DFT results

r²SCAN run on Rb2VCl4Br2 (I4/mmm) (remark: doubtful: the run may have ended in a false, metastable or unconverged electronic or spin state) finished: N(E) within ~0.4 eV of EF = 0.327 states/eV per atom, spin polarisation near the Fermi level = 98.35 %, maximum site-projected spin moment = 1.077 μB
r²SCAN run on tetragonal MoPt9Cu2 (No. 123), neutral Pt vacancy (V_Pt) (site 3 of 4), supercell size: 48 atoms finished: N(E) within ~0.4 eV of EF = 0.916 states/eV per atom
PBEsol run on cubic Yb4Rh7As6 (No. 229), neutral As vacancy (V_As), supercell size: 34 atoms (remark: doubtful: the run may have ended in a false, metastable or unconverged electronic or spin state) finished: N(E) within ~0.4 eV of EF = 3.469 states/eV per atom, total magnetic moment per cell = 0.027 μB
r²SCAN run on tetragonal Zr4RhGa (No. 97), neutral Rh-on-Zr antisite (Rh_Zr), supercell size: 24 atoms finished: N(E) within ~0.4 eV of EF = 0.974 states/eV per atom
HSE06 run on monoclinic Hf4O (No. 15), Zr-on-Hf substitution (Zr_Hf) (14-fold site), 1 out of 24 finished: N(E) within ~0.4 eV of EF = 0.405 states/eV per atom
r²SCAN run on orthorhombic Ta6RhPt5 (No. 71), neutral Pt-on-Ta antisite (Pt_Ta) (next to 6 Pt, 2 Rh and 4 Ta), supercell size: 36 atoms finished: N(E) within ~0.4 eV of EF = 0.567 states/eV per atom
r2SCAN+D3(BJ)+SOC run on La4AgAu3Si4 (Imm2) finished: N(E) within ~0.4 eV of EF = 0.460 states/eV per atom
r2SCAN+SOC run on rhombohedral La2Rh3Al (No. 166), neutral interstitial H (H_i), supercell size: 24 atoms finished: N(E) within ~0.4 eV of EF = 0.415 states/eV per atom
HSE12s+SOC run on tetragonal Ta2Se (No. 129) finished: N(E) within ~0.4 eV of EF = 0.443 states/eV per atom
r2SCAN+D3(BJ)-ATM+SOC run on cubic PtGaGe (No. 216), neutral Ge-on-Ga antisite (Ge_Ga), supercell size: 24 atoms finished: N(E) within ~0.4 eV of EF = 0.275 states/eV per atom
r2SCAN+SOC run on WP2 (Cmc21), Te substituting for P (4-fold site), 1 in 24 finished: N(E) within ~0.4 eV of EF = 0.178 states/eV per atom
r2SCAN+SOC run on Ag9Cu3Sn4 (Pm), Pb substituting for Sn (site 4 of 4), 1 in 8 (remark: doubtful) finished: N(E) within ~0.4 eV of EF = 0.279 states/eV per atom
r2SCAN+D3(BJ) run on rhombohedral Sr4CaAl9 (No. 166) finished: N(E) within ~0.4 eV of EF = 0.410 states/eV per atom
LDA run on trigonal YIrZn (No. 157), Sc-on-Y substitution (Sc_Y), 1 out of 9 finished: N(E) within ~0.4 eV of EF = 0.473 states/eV per atom
SOGGA run on orthorhombic Nb2VNi (No. 40) finished: N(E) within ~0.4 eV of EF = 1.222 states/eV per atom, E_mix (ref. V3Ni and Nb3Ni, both Pm-3n) = 38.28 meV/atom
PBEsol run on tetragonal CaCuAl (No. 139), neutral native Cu interstitial (Cu_i), supercell size: 30 atoms finished: N(E) within ~0.4 eV of EF = 0.400 states/eV per atom
HSE06 run on triclinic MgAg8Sn2 (No. 2), neutral Ag vacancy (V_Ag) (site 1 of 4), supercell size: 33 atoms finished: N(E) within ~0.4 eV of EF = 0.246 states/eV per atom
r²SCAN run on rhombohedral MgY3Zn4 (No. 166), neutral Y-on-Mg antisite (Y_Mg), supercell size: 32 atoms finished: N(E) within ~0.4 eV of EF = 0.621 states/eV per atom
r²SCAN run on Fe6CoNi5 (P4/mmm), Pt substituting for Co, 1 in 4 finished: N(E) within ~0.4 eV of EF = 0.708 states/eV per atom, spin polarisation near the Fermi level = -62.76 %, total magnetic moment per cell = 87.75 μB, maximum site-projected spin moment = 2.999 μB
PBEsol run on rhombohedral FeCo3 (No. 166), neutral Fe vacancy (V_Fe), supercell size: 36 atoms finished: N(E) within ~0.4 eV of EF = 1.188 states/eV per atom, spin polarisation near the Fermi level = -47.29 %, maximum site-projected spin moment = 2.490 μB
vdW-DF-C09 run on hexagonal NbMoS2Se2 (No. 187) finished: N(E) within ~0.4 eV of EF = 0.469 states/eV per atom
PBEsol run on rhombohedral Y2CS (No. 166), neutral C vacancy (V_C), supercell size: 28 atoms finished: N(E) within ~0.4 eV of EF = 0.200 states/eV per atom
HSE06 run on Sc2IrO6 (P42/mnm), neutral O vacancy (site 1 of 2), 36-atom cell (remark: doubtful: the run may have ended in a false, metastable or unconverged electronic or spin state) finished: N(E) within ~0.4 eV of EF = 0.248 states/eV per atom
r²SCAN run on monoclinic LaZnC (No. 12), Al-on-Zn substitution (Al_Zn), 1 out of 8 finished: N(E) within ~0.4 eV of EF = 0.625 states/eV per atom
MN15-L run on tetragonal Mg2Pt4AlSi3 (No. 115), neutral Pt vacancy (V_Pt) (site 1 of 3), supercell size: 40 atoms finished: N(E) within ~0.4 eV of EF = 0.399 states/eV per atom
r²SCAN run on cubic Hf4Ru7Si6 (No. 229) finished: N(E) within ~0.4 eV of EF = 0.558 states/eV per atom
r2SCAN+rVV10 run on ZrSnPt3Se10 (P3m1), As substituting for Se (site 7 of 10), 1 in 30 finished: N(E) within ~0.4 eV of EF = 0.160 states/eV per atom
LDA run on trigonal CoNiAl3 (No. 156) finished: N(E) within ~0.4 eV of EF = 0.545 states/eV per atom
r2SCAN-L run on NbCrN (P4/nmm) finished: N(E) within ~0.4 eV of EF = 0.399 states/eV per atom
OFR2 run on MoSi2-type Ti2Pd (I4/mmm), Cd substituting for Pd, 1 in 9 finished: N(E) within ~0.4 eV of EF = 0.765 states/eV per atom
optPBE-vdW run on trigonal Zr2PdNi3Al2 (No. 156), neutral Ni-on-Al antisite (Ni_Al) (next to 6 Ni), supercell size: 32 atoms finished: N(E) within ~0.4 eV of EF = 0.670 states/eV per atom
HSE06 run on tetragonal Pd6NiAg (No. 123), neutral Pd-on-Ag antisite (Pd_Ag), supercell size: 32 atoms finished: N(E) within ~0.4 eV of EF = 0.474 states/eV per atom, spin polarisation near the Fermi level = -54.00 %, total magnetic moment per cell = 13.13 μB, maximum site-projected spin moment = 1.468 μB